Al3GaO6(11-20) surface in R-3, rhombohedral (7.3 Å thick layer) was studied in PBEsol, where its surface energy equals 1.75 J/m2.
The (11-20) surface of EuZn2PAs in P3m1 (8.2 Å film) was studied in r²SCAN (remark: doubtful: it includes the strain energy of another functional's geometry), where its surface energy equals 0.77 J/m2.
Within PET-OMat-S (machine-learned potential), the (100) surface of AlSc4N5 in I4/m (6.9 Å film) is found to have a surface energy of 1.47 J/m2.
Al3Cu(010) surface in C2/m, monoclinic (7.0 Å thick layer) was studied in r²SCAN, where its surface energy equals 1.07 J/m2.
MoTaN2(10-10) surface in P-3m1, trigonal (10.0 Å thick layer) was studied in PBE, where its surface energy equals 1.95 J/m2.
Within MACE-MPA-0 (machine-learned potential), Ir2MoZrSi2(100) surface in Pmn2_1, orthorhombic (5.7 Å thick layer) is found to have a surface energy of 2.49 J/m2.
Within PET-MAD-S 1.6 (machine-learned potential), BAlAsSb(11-20) surface in P3m1, trigonal (5.6 Å thick layer) is found to have a surface energy of 0.12 J/m2.
Within LDA, Al2In3As5(11-20) surface in R3m, rhombohedral (6.3 Å thick layer) (remark: doubtful: it includes the strain energy of another functional's geometry) is found to have a surface energy of 0.74 J/m2.
Within MACE-MPA-0 (machine-learned potential), Ni2SiGe(010) surface in Pmc2_1, orthorhombic (11.5 Å thick layer) is found to have a surface energy of 1.86 J/m2.
Within PBE, rutile-type ZrO2(001) surface (4.8 Å thick layer) (remark: doubtful: it includes the strain energy of another functional's geometry) is found to have a surface energy of 2.01 J/m2. Measurements on ZrO2 (amorphous) find a mean surface energy of 0.7 J/m² (surface enthalpy, derived from experimental data).
The (001) surface of α-ZrSi in Pnma (5.3 Å film) was studied in MACE-MPA-0 (machine-learned potential), where its surface energy equals 2.22 J/m2.
Within PET-OMat-S (machine-learned potential), the (0001) surface of Pt2Sn3 in P63/mmc (6.5 Å film) is found to have a surface energy of 0.65 J/m2.